Calculated properties

r2SCAN predicts that an O interstitial near where Al2O3 meets the (0001) face of GaN (3.2 Å into the GaN from interface 1, the Ga face, (0001), of GaN against Al2O3, bonded to 4 Ga at charge +2, bonded to 2 Ga + 1 N at charge 0) (remark: one site in one model; includes a wider rearrangement of the stack; the defect moves or rebonds away from this site; the same calculation in HSE06 missed its lab check) has an effective correlation energy U_eff at charge state +1 of -0.20 eV. harmonic transition-state theory on rev-vdW-DF2 gives the reaction Al(CH3CH(CH2)CH3)3Cl* + NiCl* → Al(CH3CH(CH2)CH3)2Cl* + Ni(CH3CH(CH2)CH3)Cl* on Al-terminated NiAl(100) (remark: this method missed its lab check on barriers) a log10 of the forward rate constant in s⁻¹ at 200 °C, per site at unit coverages of 4.8, a log10 of the forward rate constant in s⁻¹ at 300 °C, per site at unit coverages of 6.2, a log10 of the forward rate constant in s⁻¹ at 400 °C, per site at unit coverages of 7.2 and a log10 of the site-normalized backward rate constant in s⁻¹ at unit coverages, 300 °C of -2.0. HSE06 ΔSCF on r²SCAN geometries predicts that yttrium substituting for lanthanum neighboring an oxygen interstitial in A-La2O3 (charge +2, on the O site with 4 La at 2.37 to 2.45 Å, atom: O with 1 O at 1.48 Å and 5 La at 2.54 to 3.03 Å, bonded to the defect's own O) (remark: such values missed their lab check) has an O 1s BE shift referenced to the same crystallographic site in the pristine host of 3.59 eV and an O 1s core-level binding energy shift relative to the average over O sites in the perfect crystal of 3.33 eV. r2SCAN gives an O atom (bonded to 3 Ga; 3.53 Å from the defect) at an O vacancy (charge 0; the missing O was bonded to 3 Ga; nearest metals Ga at 1.2 Å, Ga at 1.7 Å, Ga at 2.6 Å, Ga at 3.1 Å and Ga at 3.1 Å) in amorphous gallium zinc oxide with an atomic Ga:Zn ratio of 5:1 (remark: not checked against measurements; a learned potential made the glass; includes a lasting rearrangement of the glass; with the core hole its sign may differ) an O 1s XPS binding energy shift (initial-state approximation) referenced to the mean of all O sites in the defect-free film of 0.54 eV and an O 1s BE shift (initial state only, same atom, defective minus pristine) of 0.10 eV. HISS gives a Si dangling bond (backed by two C and one N) with P substituted for the Si, near the interface of nitrided SiO2 on 4H-SiC(11-20) (4H-SiC side, 0.7 Å from interface no. 2) (remark: one site in one model; one charge is only metastable; the same calculation in HSE06 missed its lab check) a thermodynamic transition level ε(+2/+1) relative to the 4H-SiC valence band maximum of -0.17 eV, a thermodynamic transition level ε(0/-1) relative to the 4H-SiC valence band maximum of 4.44 eV, a thermodynamic transition level ε(0/-2) relative to the 4H-SiC valence band maximum of 4.29 eV and a thermodynamic transition level ε(-1/-2) relative to the 4H-SiC valence band maximum of 4.15 eV. rev-vdW-DF2//r²SCAN+rVV10 predicts that HF/m-WO3(001) at a coverage of 0.9 HF per nm², starting from the clean surface (1.08 nm² surface cell) has a vacuum level shift relative to the unmodified surface, referenced to the electrostatic potential deep in the slab of -0.01 eV. binary-encounter-Bethe (BEB) theory on G0W0 levels//ωB97X-D3(BJ) predicts that gaseous TeMe(OtBu) (name: (tert-butoxo)(methyl)tellurium) (remark: not checked against measurements) has a total electron-impact ionization cross section at 50 eV of 21.4 Å², a total electron-impact ionization cross section at 70 eV of 22.3 Å², a total electron-impact ionization cross section at 100 eV of 21.4 Å², a total electron-impact ionization cross section at 200 eV of 16.6 Å², a total electron-impact ionization cross section at 500 eV of 9.60 Å² and a total electron-impact ionization cross section at 1000 eV of 5.78 Å². r²SCAN+rVV10 predicts that an O atom (in C3H9OSi; bonded to Si, and to Zr of the surface) of reacted SiMe3(OH) (split into C3H9OSi (on Zr) and H (on O)) on bare m-ZrO2(-111) surface (adsorption density 0.75 nm⁻²) (remark: other products may be lower) has an O–Si bond length of 1.64 Å, a distance from adsorbate O to the bonded surface Zr atom of 2.00 Å and a z coordinate relative to the highest non-hydrogen atom of the slab without adsorbate of 0.7 Å. ωB97X-D3(BJ) predicts that the gas-phase ligand exchange Nb(CH3)3Cl2 + SiH3N(CH3)2 → Nb(N(CH3)2)(CH3)2Cl2 + SiH3CH3 has a length of the first reactant's niobium–carbon bond undergoing reaction of 2.13 Å, a MBO(Nb–C) for the reacting bond in the first reactant of 1.13, a Nb Hirshfeld charge (first reactant) of 0.79 e, a separation between the Si and N atoms of the second reactant's reacting bond of 1.72 Å, a Si–N Mayer bond order in the second reactant (reacting bond) of 1.11 and a net atomic charge of Si in the second reactant from Hirshfeld analysis of 0.34 e. rev-vdW-DF2 gives the band of the antisymmetric N-H stretch of NH2 bonded to Si (the lower in wavenumber of 2 such; one mode per cell) at the reacting site before the step N-H* + HfCl4 → N-HfCl3* + HCl on amorphous Si3N4 with 4.3 NH2 and 4.3 NH per nm² (1.2 nm² cell) (remark: not checked against measurements; one small patch, and a learned potential made the glass) an absolute IR intensity A per cell (E-field perpendicular to the surface) of 0.6 km/mol. rev-vdW-DF2 predicts that atomic nitrogen adsorbed on the Mo(110) surface at a cyclopentadienyl precoverage of 2.3 nm⁻² (surface cell area 1.75 nm²) (remark: this method missed its lab check on clean surfaces; the clean surface's cell may differ in width) has a change in adsorption energy relative to the clean surface (positive = weaker binding) of -0.14 eV. LAK on r²SCAN geometries gives an O atom (bonded to 2 In and 1 Ga at 1.79 to 2.15 Å) in amorphous In-Ga-Zn oxide (In:Ga:Zn = 4:1:1) (defect-free, quenched sample 6) (remark: such values missed their lab check; a learned potential made the glass) an electric quadrupole coupling constant C_Q of the O-17 nucleus of 4.08 MHz. HSE06 on r²SCAN geometries gives an O atom (bonded to 2 In and 1 Zn; 3.92 Å from the defect) at an O vacancy with one H 2.9 Å away (charge -1; as H on metal; the missing O was bonded to 2 In, 1 Ga and 1 Zn; the metals nearest to the vacant site are Ga at 1.6 Å, In at 1.9 Å, Zn at 2.3 Å, In at 2.3 Å and Zn at 3.0 Å) in a-In–Ga–Zn–O with cation ratio In:Ga:Zn = 2:1:1 (remark: such values missed their lab check; a learned potential made the glass; it may ionize in a larger cell; metals trap two of the electrons, and in HSE06 such forms are almost never as stable as charge +1) an electric quadrupole coupling constant C_Q of the O-17 nucleus of 5.52 MHz. r²SCAN+rVV10 with HSE06 band edges + a hydrogenic model with r²SCAN's band mass predicts that tin substituting for gallium in ordered Ga0.5Al0.5Sb (P-4m2, tetragonal) (ordered alloy, under the most favorable growth conditions for the defect, Δμ_Sn = -0.01 eV and Δμ_Ga = -0.41 eV relative to the elemental phases) (remark: not converged with the cell's size; not checked against measurements) has an E_form at the VBM (q = 0) of 0.80 eV. r2SCAN predicts that BeO (P63mc) (wurtzite structure, in shear on (0001) along [2-1-10], other stresses relaxed) (remark: on a coarse k-mesh that may miss the band edges) has a band gap at the r2SCAN maximum stress of 7.31 eV. r²SCAN ΔSCF on r²SCAN+rVV10 geometries gives a C atom (bonded to H and 2 C; one of 3 alike) of intact adsorbed phenol on adsorbate-free Si(100) with buckled Si-Si dimers in a p(2×2) arrangement (adsorption density 0.85 nm⁻²) (remark: not checked against measurements) a core-level C 1s binding-energy shift (relative to C bonded to H and 2 C in gaseous phenol, a mean over 3 such atoms) of -1.08 eV, an initial-state part of the C 1s shift (relative to C bonded to H and 2 C in gaseous phenol, a mean over 3 such atoms) of 0.84 eV and a final-state (screening) part of the C 1s shift (relative to C bonded to H and 2 C in gaseous phenol, a mean over 3 such atoms) of -1.92 eV. r2SCAN predicts that a Zn atom (bonded to 4 O; 2.81 Å from the defect) at an O vacancy (charge +2; the missing O was bonded to 2 In and 2 Zn; nearest metals In at 2.1 Å, Zn at 2.4 Å, In at 2.6 Å, Zn at 2.8 Å and Zn at 2.8 Å) in a-In–Ga–Zn–O with cation ratio In:Ga:Zn = 5:1:3 (remark: such values missed their lab check; a learned potential made the glass; includes a lasting rearrangement of the glass) has a ⁶⁷Zn NMR quadrupolar coupling parameter C_Q of 15.5 MHz and an asymmetry parameter of the nuclear quadrupole interaction of 0.07. r²SCAN+rVV10 predicts that the etch step (*Si)SiH3 → *SiH + SiH2(g) (SiH2 leaving; once the site has reacted with 2 H2) on dimerized Si0.5Ge0.5(100)-(2×1) with all dimer atoms singly capped by hydrogen (at the Si initially bonded to H at 1.48, 1.48 and 1.49 Å and to Si at 2.35 Å, breaking its 1.48 Å and 2.35 Å bonds, 1.22 nm² cell) (remark: one random arrangement of the alloy; the saddle covers only part of the step) has a Δμz per cell (TS − initial surface, z pointing out of the surface) of 0.00 e Å and a partial atomic charge (Hirshfeld) of the reacting H in the transition structure of -0.04 e. r2SCAN predicts that an extra K atom in amorphous Ru50Ti50 (relaxed from the largest voids, mean over sites) (remark: a learned potential made the glass) has a Bader charge of K at its equilibrium site of 0.50 e, a volume of the Bader basin of K at its resting site of 14.8 Å³, a magnetic moment of K at rest (not at a saddle point) of 0 μ_B and a relaxed NN distance around K of 2.64 Å. r²SCAN on HSE06 geometries predicts that yttrium substituting for hafnium neighboring zirconium substituting for hafnium in monoclinic HfO2 (P21/c, monoclinic) (charge 0, spin 1/2, about C1 symmetry, nucleus: O with 1 Zr at 1.99 Å, 1 Hf at 2.10 Å and 1 Y at 2.16 Å, 2.9 Å from the atom with the most spin) has a CQ(¹⁷O) of -1.02 MHz and a spin density integrated over the atom's Voronoi cell of 0.037 electrons. TASK predicts that the V_P-O complex near the interface of Al2O3 on In-terminated InP(001) (interface 1 (cation-terminated upper (001) face of InP under Al2O3), 2.0 Å into InP) (remark: one site in one model; shallow levels aren't counted; includes a wider rearrangement of the stack) has a stable charge state q at EF = EV (InP) of 1 e and a stable charge state for the Fermi level at the InP conduction band minimum of -1 e. r²SCAN+rVV10 predicts that an antiparallel bilayer of CdI2-type ZnCl2 on HfS2 with its upper layer shifted 7/12 of the cell's long diagonal from AbC CbA stacking (sites lettered from the bottom, anions in capitals, strained to a common lattice, AbC AcB is at 1/3) (remark: not checked against measurements) has an E − E(AbC AcB) of 12.34 meV per unit cell, a spacing of the atomic planes bounding the van der Waals gap of 3.177 Å and a potential step ΔV (upper minus lower vacuum) of 61.4 mV. HSE06 ΔSCF on r²SCAN geometries gives Al on Y's site next to Si on Y's site in cubic Y2O3 (Ia-3) (charge +1, on the Y site with 6 O at 2.28 Å and the Y site with 6 O at 2.25 to 2.33 Å, atom: O with 1 Si at 1.66 Å and 2 Y at 2.42 to 2.47 Å, 1.7 Å from the defect) (remark: such values missed their lab check) a ΔBE(O 1s) vs. defect-free bulk of 0.79 eV. transition-state theory on HSE06-D3(BJ)//r²SCAN+rVV10 gives the etch step (*O)3Si(OH) + HF(g) + HF(g) → (*O)2SiF(OH) + *OH + HF(g) (HF breaking the Si-O back bond, with a second HF as the proton's relay) on amorphous SiO2 bearing 2.1 trimethylsiloxy groups and 2.1 OH groups per nm² (four-coordinate Si site, Si-O = 1.60/1.61/1.62/1.65 Å in the initial state, 1.60 Å bond dissociates, 1.45 nm² periodic cell) (remark: r2SCAN+rVV10 missed its lab check on barriers; a higher saddle may lie on the way; one patch of a glass that a learned potential made; one site of one small amorphous model; the products lie above the transition state) a log10 of the rate constant in s⁻¹ for reaction from the adsorbed state at 25 °C of -14.1, a log10 of the rate constant in s⁻¹ for reaction from the adsorbed state at 250 °C of -3.4 and a log10 of the rate constant in s⁻¹ for reaction from the adsorbed state at 600 °C of 2.2. r2SCAN gives calcium substituting for gallium neighboring phosphorus substituting for nitrogen in wurtzite GaN (charge state +1) a Ga Bader charge (one atom, 3.5 Å from the defect center) of 1.61 e, a N Bader charge averaged over 2 atoms located 3.6 Å from the center of the defect of -1.60 e, a N Bader charge (one atom, 3.8 Å from the defect center) of -1.60 e, a Ga Bader charge averaged over 2 atoms located 4.1 Å from the center of the defect of 1.62 e, a Ga Bader charge (one atom, 5.3 Å from the defect center) of 1.53 e and a N Bader charge (one atom, 5.6 Å from the defect center) of -1.60 e. r²SCAN ΔSCF on r²SCAN+rVV10 geometries gives a Cl atom (bonded to Hf) of intact adsorbed HfCl4 on bare Pd(111) (coverage 0.95 per nm²) (remark: its lab check passed, but had no case like this; a charge-transfer final state, so the main line may lie higher) a Cl 2p3/2 binding energy (referenced to the Fermi level, calibrated to one measured line) of 197.74 eV. HSE06-D3//r²SCAN+rVV10 predicts that SiHCl3 adsorbed on amorphous Al2O3 with 7.2 F per nm² (0.90 intact molecules per nm²) (remark: not checked against measurements; one small patch, and a learned potential made the glass; the surface is metastable, as it has a lower form; at best metastable, as a reacted form is lower in r2SCAN+rVV10) has an adsorption energy E_ads (negative = exothermic) of -0.79 eV. binary-encounter-Bethe (BEB) theory on G0W0 levels//ωB97X-D3(BJ) gives gaseous HNCO (name: isocyanic acid) (remark: not checked against measurements) an electron energy at the ionization cross section maximum of 92 eV. RPBE gives Hf on Si's site near Si on Co's site in CoSi2 (Fm-3m) (remark: not checked against measurements) a formation energy relative to that of off-center Hf on Co's site of -0.52 eV. r²SCAN+rVV10 predicts that a free-standing (-111) slab of monoclinic (P21/c) HfO2 with 6 cation layers (Hf-site Y doping in the outermost metal layer, 2 Y and 1 vacant O site per 44 Å² of film, uncapped) (remark: not checked against measurements) has a dopant-induced mean bond-vector change of cation layer 1 (layers counted from the face near the dopants) of 0.45 Å, a dopant-induced mean bond-vector change of cation layer 2 (layers counted from the face near the dopants) of 0.08 Å, a dopant-induced mean bond-vector change of cation layer 3 (layers counted from the face near the dopants) of 0.02 Å, a dopant-induced mean bond-vector change of cation layer 4 (layers counted from the face near the dopants) of 0.01 Å, a dopant-induced mean bond-vector change of cation layer 5 (layers counted from the face near the dopants) of 0.00 Å and a dopant-induced mean bond-vector change of cation layer 6 (layers counted from the face near the dopants) of 0.01 Å. RPBE on rescaled r²SCAN geometries gives an added nitrogen atom in amorphous Ta4N (single cell, highest saddle along the lowest-barrier percolating path, neighbours Ta at 1.98, 1.99, 2.04, 2.08 Å, no ZPE) (remark: not checked against measurements; exchange with the host's own atoms wasn't searched, and may be easier; for H in metallic glasses such barriers are mostly above the measured ones; a learned potential made the glass) a permeability activation energy EΦ per atom referenced to N2(g) of 0.14 eV and an activation energy of the diffusion coefficient of 2.24 eV. r²SCAN+rVV10 gives C_Te–V_Te complex with both defects in the same Te plane of free-standing monolayer 2H-MoTe2 a thermodynamically stable charge state with the Fermi level at mid-gap of 0.00 e.